Calculated properties

Task: estimate the r2SCAN result for Na2Zn(OH)4 [P21/c, no. 14].
Answer: mean Bader charge (Na) 0.88 e, mean Bader charge (Zn) 1.27 e, mean Bader charge (O) -1.32 e and mean Bader charge (H) 0.56 e

Task: estimate the r2SCAN+rVV10 result for La4Bi4O3S8F [I-42m, no. 121].
Answer: mean Bader charge (La) 2.10 e, mean Bader charge (Bi) 1.24 e, mean Bader charge (O) -1.33 e, mean Bader charge (S) -1.07 e and mean Bader charge (F) -0.82 e

Task: estimate the r2SCAN result for Ca3Zn3Al [Cmcm, no. 63].
Answer: mean Bader charge (Ca) 1.32 e, mean Bader charge (Zn) -1.23 e and mean Bader charge (Al) -0.25 e

Task: estimate the r2SCAN result for Fe2CoInN [P4/mmm, no. 123].
Answer: mean Bader charge (Fe) 0.51 e, mean Bader charge (Co) 0.26 e, mean Bader charge (In) 0.19 e and mean Bader charge (N) -1.47 e

Task: estimate the r2SCAN result for MgGaAl2 [P4/mmm].
Answer: mean Bader charge (Mg) 1.57 e, mean Bader charge (Ga) -1.17 e and mean Bader charge (Al) -0.20 e

Q: What does r2SCAN give for Y8RhAg2 [C2/m, no. 12]?
A: The mean Bader charge (Y) is 1.12 e, the mean Bader charge (Rh) is -3.47 e and the mean Bader charge (Ag) is -2.74 e.

Task: estimate the r2SCAN result for AcScTeO6 [P312, no. 149].
Answer: mean Bader charge (Sc) 2.11 e, mean Bader charge (Ac) 2.43 e, mean Bader charge (Te) 3.44 e and mean Bader charge (O) -1.33 e

Q: What does r2SCAN+rVV10 give for MgWO3(TeO3) [R3, no. 146]?
A: The mean Bader charge (Mg) is 1.76 e, the mean Bader charge (W) is 3.03 e, the mean Bader charge (Te) is 2.48 e and the mean Bader charge (O) is -1.21 e.

Task: estimate the r2SCAN result for ordered IrGa0.8Al0.2 [P4/mmm, no. 123].
Answer: mean Bader charge (Ir) -1.16 e, mean Bader charge (Ga) 0.88 e and mean Bader charge (Al) 2.29 e

Task: estimate the r2SCAN result for Ta6Mo5Ir [Immm].
Answer: mean Bader charge (Ta) 0.76 e, mean Bader charge (Mo) -0.52 e and mean Bader charge (Ir) -1.94 e

Task: estimate the r2SCAN result for CaMgZn4 [F-43m, no. 216].
Answer: mean Bader charge (Ca) 1.29 e, mean Bader charge (Mg) 1.48 e and mean Bader charge (Zn) -0.69 e

Q: What does r2SCAN+U give for Zr15VO32 [P1, no. 1]?
A: The mean Bader charge (Zr) is 2.68 e, the mean Bader charge (V) is 2.22 e and the mean Bader charge (O) is -1.33 e.